DFT results

When the (10$\bar{1}$0) facet of trigonal Br$_6$CrLiRb$_2$ (space group No. 164) (thickness t = 6.3 Å) is calculated with HISS, the largest on-site spin moment is 3.054 μ_B.
We ran r2SCAN on the (110) facet of cubic AlCoRh$_2$ (space group No. 225) (thickness t = 8.3 Å) and found that its electronic density of states near the Fermi level (within about 0.2 eV) is 0.477 states/eV per atom and its largest on-site spin moment is 2.274 μ_B.
When a neutral Nb-on-Sc antisite in ScNbCo4 (space group F-43m) (24-atom cell) is calculated with r2SCAN (remark: doubtful: the cells may be in different spin or electronic states, so their differences needn't come from the stated change), the electronic density of states near the Fermi level (within about 0.4 eV) is 0.976 states/eV per atom.
When hexagonal As$_3$Ca$_6$Cu$_6$PSb$_2$ (space group No. 174) is calculated with PET-OMAD-S (machine-learned potential), the G$_{VRH}$ is 46.54 GPa, the Hill-averaged Young's modulus is 114.2 GPa, the highest Γ-point phonon frequency of the simulation cell is 299.3 cm⁻¹, the E$_{mix}$ (ref. Ca$_3$Cu$_3$As$_2$Sb and Ca$_3$Cu$_3$P$_2$Sb, both P$\bar{6}$2m) is -0.439 meV atom⁻¹, the Poisson's ratio (Hill) is 0.227 and the longitudinal sound velocity v$_l$ (polycrystalline) is 4.906 km/s.
We ran r2SCAN+SOC on tetragonal SnTa$_2$ (space group No. 139) and found that its ΔE$_f$ is -0.04 eV/atom.
We ran vdW-DF3-opt2 on Cd at the Cu position in tetragonal Cu$_4$RbSe$_3$ (space group No. 123) (1 of 16 replaced) (remark: doubtful: it includes the strain energy of another functional's geometry) and found that its energy of substitution is -0.27 eV.
We ran r2SCAN on orthorhombic Ag$_{10}$AlAu$_2$Sn$_3$ (space group No. 25) (close dopant pair) and found that its electronic density of states near the Fermi level (within about 0.4 eV) is 0.269 states/eV per atom and its pairwise interaction energy ΔE$_{int}$ (positive = repulsive) is 0.111 eV.
When tetragonal Rb4Li4SeSTe2 (space group I4mm, #107) is calculated with HSE06 (remark: doubtful: it includes the strain energy of another functional's geometry), the E$_{mix}$ (ref. Rb$_2$Li$_2$SeTe and Rb$_2$Li$_2$STe, both P4mm) is -0.477 meV atom⁻¹.
When orthorhombic Pb$_5$Se$_7$Sn$_2$ (space group No. 71) is calculated with r2SCANh, the computed maximum gap around the Fermi energy is 0.518 eV and the computed E$_{LUMO}$ − E$_{HOMO}$ is 0.518 eV.
When Ge at the Sn position (site 1 of 2) in monoclinic BaSe$_4$Sn$_2$Sr (space group No. 10) (1 of 8 replaced) is calculated with r2SCAN-L (remark: doubtful: it includes the strain energy of another functional's geometry), the energy of substitution is 0.58 eV.
We ran r2SCAN+D3(BJ)+SOC on In at the Al position in AlC$_2$Zr$_3$ MAX phase (1 of 6 replaced) and found that its electronic density of states near the Fermi level (within about 0.4 eV) is 0.267 states/eV per atom.
When the (010) facet of monoclinic Cs$_2$H$_5$N (space group No. 8) (thickness t = 10.9 Å) is calculated with LDA, the valence band maximum below the vacuum level is 3.36 eV.
We ran r2SCAN on Al at the B position in monoclinic BS$_3$Tl$_3$ (space group No. 11) (1 of 4 replaced) (remark: doubtful: it includes the strain energy of another functional's geometry) and found that its energy of substitution is -0.92 eV.
We ran PBEsol on tetragonal Co$_4$RuSi$_5$ (space group No. 123) and found that its B$_0$ is 245 GPa.
We ran PBEsol on the (001) facet of orthorhombic IrSnY (space group No. 62) (thickness t = 11.9 Å) and found that its electron work function is 3.42 eV.
When P at the C position (site 1 of 3) in orthorhombic C$_3$Ge$_3$Si$_5$Sn (space group No. 25) (1 of 12 replaced) is calculated with r2SCAN+SOC, the electronic density of states near the Fermi level (within about 0.4 eV) is 0.096 states/eV per atom.
When Mn at the Nb position in trigonal CNb$_2$ (space group No. 164) (1 of 18 replaced) is calculated with HSE06 (remark: doubtful: it includes the strain energy of another functional's geometry), the energy of substitution is 1.81 eV.
When monoclinic Ni4TiZrHfAs3P (space group Pm, #6) is calculated with LDA, the computed energy gap is 0.00 eV.
When the (110) facet of cubic RuTiV$_2$ (space group No. 216) (thickness t = 4.2 Å) is calculated with HSE06, the electron work function is 4.36 eV.
We ran HSE06 on the (010) facet of orthorhombic RhSrZn (space group No. 62) (thickness t = 9.0 Å) and found that its computed energy gap is 0.00 eV.
When Sr at the Ba position in hexagonal AsBaLi (space group No. 187) (1 of 8 replaced) is calculated with GW (G0W0 from HSE06), the computed maximum gap around the Fermi energy is 1.452 eV and the computed E$_{LUMO}$ − E$_{HOMO}$ is 1.452 eV.
When Mg2Cd2Se3Te (space group Cm) is calculated with GW (G0W0 from PBE), the computed maximum gap around the Fermi energy is 1.914 eV and the computed E$_{LUMO}$ − E$_{HOMO}$ is 1.914 eV.
We ran r2SCAN on SrLaCo (space group Cmcm) and found that its average volume per atom is 33.7 Å3/atom.
When Mn at the Ni position in cubic Al$_2$NiW (space group No. 225) (with 25% manganese) is calculated with r2SCAN, the electronic density of states near the Fermi level (within about 0.4 eV) is 0.597 states/eV per atom, the spin polarization around the Fermi energy is -22.67 % and the largest on-site spin moment is 3.031 μ_B.
We ran LAK on rhombohedral N$_3$Ta$_2$V (space group No. 155) and found that its average volume per atom is 10.4 Å3/atom.
When the (100) facet of B19 AuTi martensite (thickness t = 9.2 Å) is calculated with r2SCAN, the net spin moment is 0.71 μ_B/atom.
When a neutral Al vacancy (next to 8 Al, 2 Nb and 2 W) in monoclinic Al$_6$NbW (space group No. 12) (24-site supercell) is calculated with r2SCAN, the average outward relaxation of the first-neighbor shell around the defect is -0.029 Å and the maximum displacement of a host atom from its unrelaxed position is 0.100 Å.
We ran r2SCAN+rVV10 on As substituting for Hg in stannite Cu2HgGeS4 (space group I-42m) (1 in 4) (remark: doubtful) and found that its net spin magnetisation per cell is 0.185 μ_B and its largest on-site spin moment is 0.064 μ_B.
We ran r2SCAN+D3(BJ)-ATM on the (11$\bar{2}$0) facet of delafossite CuO$_2$Sc (space group No. 166) (thickness t = 4.8 Å) and found that its surface energy γ is 1.46 J m-2.
When P substituting for Si (site 1 of 2) in Sn3Ge2Si (space group Pmm2) (1 in 4) is calculated with PBEsol, the electronic density of states near the Fermi level (within about 0.4 eV) is 0.152 states/eV per atom.
We ran PBEsol on the (11$\bar{2}$0) facet of trigonal BiBr$_6$HgRb (space group No. 149) (thickness t = 3.7 Å) and found that its electron affinity χ is 3.57 eV.
When the (110) facet of monoclinic Ag$_2$Cu$_3$F$_8$ (space group No. 12) (thickness t = 15.3 Å) is calculated with r2SCAN, the net spin moment is 0.23 μ_B/atom.